DFT results

amorphous HfO2 with 6.7 OH/nm², reaction O-H* + Hf(MeCp)2Me(OMe) → O-Hf(MeCp)2Me* + MeOH (Hf(MeCp)2Me(OMe) = methoxo(methyl)bis(methylcyclopentadienyl)hafnium) at a full inhibitor layer of (dimethylamino)trimethylsilane (bound by SiMe3(NMe2) + H* → SiC3H9* + C2H7N; 2.5 per nm²), surface cell area 1.19 nm²
functional: HSE06-D3(BJ)//r2SCAN+rVV10
remark: not checked against measurements; a surface atom is drawn up, over an unknown barrier; an unconfirmed saddle; one patch of a glass that a learned potential made
ETS − E(separated reactants): 1.43 eV
energy barrier with respect to the adsorbed state: 2.36 eV
change in transition-state energy due to the inhibitor (inhibited − uninhibited, most favorable site on each): 2.27 eV